crystal, space group, system, functional, density of states within about 0.4 eV of the Fermi energy [states/eV per atom]
cubic Al1 Ti7, "Fm-3m, cubic", "neutral titanium vacancy (next to 12 Ti), 32-atom host supercell", LDA, 1.380